Computed values

We ran PBEsol on a (100)-oriented surface of intermetallic Ni<sub>5</sub>In (Cmmm) (5.5 Å thick layer) and found that its density of states within about 0.2 eV of the Fermi level is 1.541 states/eV per atom, its spin polarisation near the Fermi level is -68.32 % and its largest spin moment on one atom is 0.605 μB.
We ran SCAN+rVV10 on neutral Sb on the As site (site 3 of 4) in GaAl<sub>5</sub>As<sub>4</sub>Sb<sub>2</sub> (P3m1) (vs. pure elements, 48 atoms/cell) (remark: doubtful: it includes the strain energy of another functional's geometry) and found that its formation energy is 0.9 eV.
When a neutral Cr vacancy in chromium tin oxide CrSnO<sub>2</sub> (R-3m) (28 atoms per supercell) is calculated with HSE06, the density of states within about 0.4 eV of the Fermi level is 0.173 states/eV per atom, the spin polarisation near the Fermi level is 38.74 %, the net spin moment of the cell is 17.29 μB and the largest spin moment on one atom is 2.578 μB.
When intermetallic VZn<sub>5</sub>Pt<sub>3</sub> (Imm2) is calculated with r2SCAN, the density of states within about 0.4 eV of the Fermi level is 0.469 states/eV per atom, the spin polarisation near the Fermi level is 27.94 % and the largest spin moment on one atom is 1.988 μB.